Computed values

reaction Ru(dmbd)(CO)3* → Ru(CO)3* + dmbd* on Ru(0001) precovered with 1.3 dmbd per nm², 1.59 nm² cell, dmbd: 2,3-dimethylbutadiene
functional: RPBE//rev-vdW-DF2
remark: a lower path may have been missed; only an estimate, as no saddle converged
energy of the transition state relative to the gas-phase reactant: -0.02 eV

dissociation step SiI3CH3(a) → CH3(a) + SiI3(a) on the Si-terminated C49-TiSi2(021) slab (bulk cell with a < c < b)
functional: RPBE//rev-vdW-DF2
remark: a lower path, on which other bonds change too, may exist; only an estimate, as no saddle converged
energy of the transition state relative to the gas-phase reactant: 1.41 eV

transfer of one iodine atom from adsorbed Al(acac)I2 to the Al/Co-terminated CoAl(110) surface to form adsorbed Al(acac)I, acac: acetylacetonate
functional: optB88-vdW//rev-vdW-DF2
remark: the same calculation in rev-vdW-DF2 missed its lab check; the barrier may be far too high, as the path may not begin at the reactant's lowest pose
energy of the transition state relative to the gas-phase reactant: -2.20 eV

decomposition of N2H4* to NH2NH* + H* on the (110) surface of molybdenum precovered with ethylbenzene at 1.1 molecules per square nanometer, 1.75 nm² cell, PhEt: ethylbenzene
functional: optB88-vdW//rev-vdW-DF2
remark: the same calculation in rev-vdW-DF2 missed its lab check on clean surfaces' barriers; any barrier to entering the layer is left out
energy of the transition state relative to the gas-phase reactant: -0.98 eV